glaserite K1.5Na0.5SO4, H(i)^×, 28-atom simulation cell | SCAN | theoretical widest band gap in the vicinity of the Fermi level: 2.008 eV | theoretical ε(lowest unoccupied) − ε(highest occupied): 1.238 eV
orthorhombic Mo1 Ta3 W5 [Imm2] | OFR2 (remark: doubtful: it includes the strain energy of another functional's geometry) | ΔE_f: -0.09 eV per atom
ZrSn2Se6 [R-3] | BEEF-vdW | theoretical lowest direct band-gap energy E_dir: 0.530 eV
trigonal Ga1 In1 Te1 [P3m1] | r²SCAN | length of lattice vector a: 4.229 Å | lattice constant c: 5.323 Å | volumetric mass density: 6.288 g/cc | average distance from each atom to its closest neighbor: 2.942 Å | shortest interatomic contact: 2.916 Å
tetragonal Ni6 Ru1 Zn1 [P4/mmm], H(i)^×, 32-atom simulation cell | r²SCAN | near-Fermi-level density of states (DOS, window half-width ≈ 0.4 eV): 1.259 states/eV per atom
orthorhombic In1 P1 Sr1 [Pnma] | LDA | atomic volume: 26.3 Å3/atom
tetragonal Co5 Cu1 Ga4 [P4/mmm], (101) facet, film 11.1 angstroms in thickness | BEEF-vdW | theoretical bandgap: 0.00 eV
Sr2PdCuAs2 [Amm2] | BEEF-vdW | near-Fermi-level density of states (DOS, window half-width ≈ 0.4 eV): 0.311 states/eV per atom
monoclinic Ag1 Hg2 Pd4 Ta2 [C2/m] | PBEsol | volumetric mass density: 14.56 g/cc | average distance from each atom to its closest neighbor: 2.762 Å | length of lattice vector a: 8.900 Å | cell length b: 3.871 Å | lattice constant c: 8.976 Å | lattice angle β of the conventional cell: 107.0 degrees
tetragonal In2 Pt9 Zn1 [P4/mmm], Ag(In), substituted fraction x = 1/4 | HSE12s | near-Fermi-level density of states (DOS, window half-width ≈ 0.4 eV): 0.623 states/eV per atom
Ni6InSn [P-6m2] | mBEEF | near-Fermi-level density of states (DOS, window half-width ≈ 0.4 eV): 1.033 states/eV per atom
hexagonal Au1 Hf2 N1 [P6_3/mmc], Sb(Au), substituted fraction x = 1/8 | HSE06 | near-Fermi-level density of states (DOS, window half-width ≈ 0.4 eV): 0.308 states/eV per atom
trigonal ordered Na0.5Li0.5BeP [P-3m1], (11-20) facet, film 7.3 angstroms in thickness | r²SCAN | ionisation energy: 4.68 eV
ZnSe [P42/mnm], (110) surface, 12.1 Å film | HSEsol (remark: doubtful: the cell's symmetry or starting geometry may have kept it from a lower structure) | theoretical bandgap: 0.41 eV; vs experiment: bulk ZnSe (F-43m): band gap 2.8 eV (0 K)
orthorhombic C1 N4 Si2 [Aea2], Ir(Si), 12.5% Ir-doped | LAK | theoretical widest band gap in the vicinity of the Fermi level: 0.933 eV | theoretical ε(lowest unoccupied) − ε(highest occupied): 0.933 eV
monoclinic Cu5 Pd6 V1 [C2/m], Ag(Cu) (site 3 of 3), substituted fraction x = 1/15 | r²SCAN | length of lattice vector a: 3.945 Å | cell length b: 11.82 Å | lattice constant c: 6.958 Å | ⟨d⟩ from the doped site to its 12 NNs: 2.742 Å | volume change per atom: 1.295 %